[PBEsol] Ti2Fe4AlGa [Pmma]: N(E) within ~0.4 eV of E_F = 1.097 states/eV per atom, spin polarization near the Fermi level = -30.02 %, largest atomic spin magnetic moment = 0.436 μ_B
[r2SCAN] La3AlTl3Sn2 [Cm]: N(E) within ~0.4 eV of E_F = 0.334 states/eV per atom, energy of mixing ΔE_mix (reference states: La3Tl4Sn2 and La3Al4Sn2, both in space group C2/m) = 27.57 meV per atom
[PBEsol] BaIrNiZn [R3m]: N(E) within ~0.4 eV of E_F = 0.675 states/eV per atom
[optB88-vdW] CaRhAl11 [P-1], neutral interstitial C (C_i), calculated in a cell of 26 atoms: N(E) within ~0.4 eV of E_F = 0.353 states/eV per atom
[r²SCAN+rVV10] Hf2TiV2S10 [P-3m1], Fe substituting for vanadium (Fe_V), 1 out of 6 (remark: doubtful: the cells may differ in a second way, such as a distortion that only some of them made, so their differences needn't come from the stated change): N(E) within ~0.4 eV of E_F = 0.342 states/eV per atom, spin polarization near the Fermi level = 53.09 %
[HSE06] FeCo5Al6 [Cmmm], neutral Fe-on-Co antisite (site 2 of 3), 36-atom cell: N(E) within ~0.4 eV of E_F = 0.160 states/eV per atom
[PBEsol] NbMo2 [Fd-3m]: N(E) within ~0.4 eV of E_F = 1.071 states/eV per atom, Γ-point frequency of the computational cell's topmost phonon branch = 366.2 cm^-1
[PBEsol] Zr10Ga3Bi3 [P-62m], neutral Ga vacancy defect (VGa), calculated in a cell of 32 atoms: N(E) within ~0.4 eV of E_F = 0.776 states/eV per atom
[r2SCAN] YCd7Se8 [Fmm2], near configuration: N(E) within ~0.4 eV of E_F = 0.145 states/eV per atom
[PBEsol] Ni3Sn-type Ti3In, Cd substituting for Ti (CdTi), 1 out of 18: N(E) within ~0.4 eV of E_F = 1.241 states/eV per atom
[r²SCAN+SOC] Ti10Ga6N [P-31m], Sn substituting for Ti (SnTi) (site 1 of 3), 1 out of 20: N(E) within ~0.4 eV of E_F = 0.829 states/eV per atom
[r2SCAN] Ti4AlCN2 [P6_3/mmc], Pb substituting for Al (PbAl), 25% Pb-doped: N(E) within ~0.4 eV of E_F = 0.395 states/eV per atom